Computed values

| Crystal | Symmetry | Theory | Result |
|---|---|---|---|
| C13H13N4O7P | P-1 | r2SCAN+rVV10 | per-atom electron population of the occupied C(2p) states 2.7; DOS-weighted average of E − E_VBM over occupied C 2p states -5.18 eV; per-atom electron population of the occupied H(1s) states 0.6; DOS-weighted average of E − E_VBM over occupied H 1s states -5.75 eV; per-atom electron population of the occupied P(3p) states 1.3; DOS-weighted average of E − E_VBM over occupied P 3p states -6.93 eV |
| Y3PdPt8 | R3m | r2SCAN | per-atom electron population of the occupied Y(4d) states 2.0; DOS-weighted average of E − EF over occupied Y 4d states -3.15 eV; per-atom electron population of the occupied Pd(4d) states 9.4; DOS-weighted average of E − EF over occupied Pd 4d states -1.91 eV; per-atom electron population of the occupied Pt(5d) states 8.9; DOS-weighted average of E − EF over occupied Pt 5d states -3.50 eV |
| V4AlGeC2 | P-6m2 | r2SCAN | per-atom electron population of the occupied Ge(4p) states 2.9; DOS-weighted average of E − EF over occupied Ge 4p states -4.11 eV; per-atom electron population of the occupied C(2p) states 3.3; DOS-weighted average of E − EF over occupied C 2p states -4.68 eV |
| Sc2Ni3Al | P63/mmc | r2SCAN | per-atom electron population of the occupied Sc(3d) states 1.9; DOS-weighted average of E − EF over occupied Sc 3d states -2.16 eV; per-atom electron population of the occupied Ni(3d) states 8.8; DOS-weighted average of E − EF over occupied Ni 3d states -2.18 eV; per-atom electron population of the occupied Al(3p) states 2.7; DOS-weighted average of E − EF over occupied Al 3p states -3.12 eV |
| Sr3SnS4 | Pmmm | r2SCAN+rVV10 | per-atom electron population of the occupied Sn(5s) states 1.9; DOS-weighted average of E − E_VBM over occupied Sn 5s states -5.51 eV; per-atom electron population of the occupied Sn(5p) states 1.6; per-atom electron population of the occupied S(3p) states 5.2; DOS-weighted average of E − E_VBM over occupied S 3p states -2.48 eV |
| La2ScAs2 | P4/mbm | r2SCAN+rVV10 | per-atom electron population of the occupied La(5d) states 2.2; per-atom electron population of the occupied La(4f) states 0.2; DOS-weighted average of E − EF over occupied La 4f states -2.15 eV; per-atom electron population of the occupied Sc(3d) states 1.6; DOS-weighted average of E − EF over occupied Sc 3d states -1.63 eV; per-atom electron population of the occupied As(4s) states 1.5 |
| NiGaSi | P4/nmm | r2SCAN | per-atom electron population of the occupied Si(3p) states 2.8; DOS-weighted average of E − EF over occupied Si 3p states -4.53 eV |
| Sn5GeSe6 | C2/m | r2SCAN+rVV10 | per-atom electron population of the occupied Se(4p) states 4.5; DOS-weighted average of E − EF over occupied Se 4p states -3.70 eV |
| LaY3Sc4O12 | Pm | r2SCAN | per-atom electron population of the occupied Sc(3d) states 1.2; DOS-weighted average of E − E_VBM over occupied Sc 3d states -2.22 eV; per-atom electron population of the occupied O(2p) states 4.9; DOS-weighted average of E − E_VBM over occupied O 2p states -1.62 eV |
| Cr2Ni9As | P-1 | r2SCAN | per-atom electron population of the occupied Cr(3d) states 5.1; DOS-weighted average of E − EF over occupied Cr 3d states -2.40 eV; per-atom electron population of the occupied Ni(3d) states 8.8; DOS-weighted average of E − EF over occupied Ni 3d states -2.04 eV; per-atom electron population of the occupied As(4s) states 1.6; DOS-weighted average of E − EF over occupied As 4s states -12.80 eV |
| K2CeCu2S4 | C2/m | r2SCAN | per-atom electron population of the occupied K(3p) states 6.0; DOS-weighted average of E − E_VBM over occupied K 3p states -14.25 eV; per-atom electron population of the occupied Ce(5d) states 2.2; per-atom electron population of the occupied Ce(4f) states 1.0; DOS-weighted average of E − E_VBM over occupied Ce 4f states -1.30 eV; per-atom electron population of the occupied Cu(3d) states 9.7 |
| Sr5Cr3O12Cl | P63 | r2SCAN+U | per-atom electron population of the occupied Cr(3d) states 3.9; DOS-weighted average of E − E_VBM over occupied Cr 3d states -4.99 eV; per-atom electron population of the occupied Cl(3p) states 5.7; DOS-weighted average of E − E_VBM over occupied Cl 3p states -3.95 eV; per-atom electron population of the occupied O(2p) states 5.0; DOS-weighted average of E − E_VBM over occupied O 2p states -3.97 eV |
| Sr2Zn5Ga3 | P-4m2 | r2SCAN | per-atom electron population of the occupied Zn(3d) states 10; DOS-weighted average of E − EF over occupied Zn 3d states -7.38 eV; per-atom electron population of the occupied Ga(4s) states 1.3; DOS-weighted average of E − EF over occupied Ga 4s states -6.39 eV; per-atom electron population of the occupied Ga(4p) states 2.8; DOS-weighted average of E − EF over occupied Ga 4p states -2.81 eV |
| C8H14O10S2 | P21 | r2SCAN+rVV10 | per-atom electron population of the occupied S(3p) states 1.4; DOS-weighted average of E − E_VBM over occupied S 3p states -6.28 eV |
| Fr2Ga2As2O7 | Imm2 | r2SCAN | per-atom electron population of the occupied Ga(4s) states 0.5; DOS-weighted average of E − E_VBM over occupied Ga 4s states -6.20 eV; per-atom electron population of the occupied Ga(4p) states 0.8; DOS-weighted average of E − E_VBM over occupied Ga 4p states -3.86 eV; per-atom electron population of the occupied As(4s) states 1.3; DOS-weighted average of E − E_VBM over occupied As 4s states -6.85 eV |
| CsPbHgBr3 | C2/m | r2SCAN+rVV10 | per-atom electron population of the occupied Cs(5p) states 6.0; DOS-weighted average of E − E_VBM over occupied Cs 5p states -7.64 eV; per-atom electron population of the occupied Pb(6s) states 2.0; DOS-weighted average of E − E_VBM over occupied Pb 6s states -6.99 eV; per-atom electron population of the occupied Pb(6p) states 1.4; per-atom electron population of the occupied Hg(5d) states 10 |
| Tl2BaFe3F12 | C2/m | r2SCAN+U | per-atom electron population of the occupied Fe(3d) states 5.7; DOS-weighted average of E − E_VBM over occupied Fe 3d states -6.39 eV; per-atom electron population of the occupied F(2p) states 5.7; DOS-weighted average of E − E_VBM over occupied F 2p states -5.11 eV |
| ErMoO4Br | P-1 | r2SCAN | per-atom electron population of the occupied Br(4p) states 5.4; DOS-weighted average of E − E_VBM over occupied Br 4p states -1.31 eV |
| PrRuGe | P4/nmm | r2SCAN | per-atom electron population of the occupied Ge(4p) states 2.8; DOS-weighted average of E − EF over occupied Ge 4p states -3.01 eV |
| BaCo2Ga2 | Fddd | r2SCAN | per-atom electron population of the occupied Ga(4p) states 2.5; DOS-weighted average of E − EF over occupied Ga 4p states -2.23 eV |
| La2Pd4GeSi3 | P-4m2 | r2SCAN | per-atom electron population of the occupied La(5d) states 2.2; DOS-weighted average of E − EF over occupied La 5d states -2.62 eV; per-atom electron population of the occupied La(4f) states 0.2; DOS-weighted average of E − EF over occupied La 4f states -2.11 eV; per-atom electron population of the occupied Pd(4d) states 9.2; DOS-weighted average of E − EF over occupied Pd 4d states -3.87 eV |
| Mg3ZrAg2 | P4/mmm | r2SCAN | per-atom electron population of the occupied Zr(4d) states 3.5; DOS-weighted average of E − EF over occupied Zr 4d states -1.23 eV; per-atom electron population of the occupied Ag(4d) states 9.9; DOS-weighted average of E − EF over occupied Ag 4d states -5.35 eV |
| ytterbium tetraboride | P4/mbm | r2SCAN | per-atom electron population of the occupied Yb(5d) states 1.6; DOS-weighted average of E − EF over occupied Yb 5d states -4.96 eV; per-atom electron population of the occupied Yb(4f) states 13.6; DOS-weighted average of E − EF over occupied Yb 4f states -0.60 eV; per-atom electron population of the occupied B(2p) states 2.4; DOS-weighted average of E − EF over occupied B 2p states -4.83 eV |
| Ga27As25N2 | R3m | r2SCAN | per-atom electron population of the occupied As(4p) states 3.6; DOS-weighted average of E − EF over occupied As 4p states -3.06 eV; per-atom electron population of the occupied N(2p) states 4.1; DOS-weighted average of E − EF over occupied N 2p states -4.43 eV |
| Zr2MnNi2 | Immm | r2SCAN | per-atom electron population of the occupied Zr(4d) states 3.2; DOS-weighted average of E − EF over occupied Zr 4d states -2.13 eV; per-atom electron population of the occupied Mn(3d) states 5.6; DOS-weighted average of E − EF over occupied Mn 3d states -2.77 eV; per-atom electron population of the occupied Ni(3d) states 8.8; DOS-weighted average of E − EF over occupied Ni 3d states -2.50 eV |
| Zr6ZnGa2 | P-62m | r2SCAN | per-atom electron population of the occupied Ga(4p) states 2.5; DOS-weighted average of E − EF over occupied Ga 4p states -1.82 eV |
| SrAsSe2F | P4/nmm | r2SCAN+rVV10 | per-atom electron population of the occupied As(4s) states 1.9; DOS-weighted average of E − E_VBM over occupied As 4s states -10.54 eV; per-atom electron population of the occupied As(4p) states 2.4; DOS-weighted average of E − E_VBM over occupied As 4p states -3.58 eV; per-atom electron population of the occupied Se(4p) states 4.6; DOS-weighted average of E − E_VBM over occupied Se 4p states -2.16 eV |
| TlTaPS5 | C2/m | r2SCAN+rVV10 | per-atom electron population of the occupied Tl(6s) states 2.0; DOS-weighted average of E − E_VBM over occupied Tl 6s states -4.79 eV; per-atom electron population of the occupied Tl(6p) states 0.8; per-atom electron population of the occupied Ta(5d) states 3.7; per-atom electron population of the occupied P(3p) states 2.8; per-atom electron population of the occupied S(3p) states 4.4 |
| Y(CO3)(OH) | P212121 | r2SCAN | per-atom electron population of the occupied Y(4d) states 1.1; DOS-weighted average of E − E_VBM over occupied Y 4d states -3.12 eV; per-atom electron population of the occupied H(1s) states 0.3; DOS-weighted average of E − E_VBM over occupied H 1s states -4.67 eV; per-atom electron population of the occupied C(2p) states 1.4; DOS-weighted average of E − E_VBM over occupied C 2p states -6.01 eV |
| LiCuRhF6 | C2/c | r2SCAN+U | per-atom electron population of the occupied Cu(3d) states 9.1; DOS-weighted average of E − E_VBM over occupied Cu 3d states -4.02 eV; per-atom electron population of the occupied Rh(4d) states 7.1; DOS-weighted average of E − E_VBM over occupied Rh 4d states -1.84 eV; per-atom electron population of the occupied F(2p) states 5.6; DOS-weighted average of E − E_VBM over occupied F 2p states -4.39 eV |
| Y3Sn2 | P4/mbm | r2SCAN | per-atom electron population of the occupied Y(4d) states 2.0; DOS-weighted average of E − EF over occupied Y 4d states -1.53 eV; per-atom electron population of the occupied Sn(5s) states 1.3; DOS-weighted average of E − EF over occupied Sn 5s states -7.49 eV; per-atom electron population of the occupied Sn(5p) states 3.1; DOS-weighted average of E − EF over occupied Sn 5p states -2.18 eV |
| Sc2Ru2Ga | Immm | r2SCAN | per-atom electron population of the occupied Ga(4p) states 2.3; DOS-weighted average of E − EF over occupied Ga 4p states -3.04 eV |